Calculated properties

γ-Ni, (110) facet, 3.7 Å thick layer by PBEsol → work function 4.6 eV; vs measured: work function = 5.04 eV (fcc, single crystal, (110) face, photoemission)
VTaSi [Pnma, no. 62] by PBEsol → cell volume per atom 14 Å³/atom
GaInMg2 [P4/mmm, no. 123], neutral In-on-Mg antisite defect, cell size N_atoms = 32 by GAM → density of electronic states g(E) within roughly 0.4 eV on either side of the Fermi level 0.385 states/eV per atom
Ce2S3, (001) film, ~8 Å thick, outermost S replaced by Se by r²SCAN → maximum site-projected spin moment 0.980 Bohr magnetons
Mg3S2Se [Cc, no. 9], (010) facet, 6.1 Å thick layer by SCAN+rVV10 → electron affinity 2.9 eV
Sr3BaS4 [P63/mmc, no. 194] by MACE-MPA-0 (machine-learned potential) → Θ_D (elastic) 278.7 K
Cu2Pd2Ba3 [C2/m, no. 12], (010) facet, 10.9 Å thick layer by HISS → work function 2.6 eV
Co2CaP2 [P4/nmm, no. 129], (100) facet, 3.8 Å thick layer by PBEsol → specific surface energy 1.3 J/m²